Formula	Space group	System	Theory	net magnetic moment μ [μB/atom]
Ca$_{2}$MnO$_{3}$	Immm, #71	-	r2SCAN meta-GGA	0.58
UNI	P4/nmm, #129	-	vdW-DF2	0.67
Rb$_{2}$VF$_{4}$	I4/mmm, #139	(001)-plane biaxial strain: +1%	HSE06 hybrid DFT	0.00
ThCr2Si2-type GdIr$_{2}$Si$_{2}$	-	-	HSE06 hybrid DFT	0.00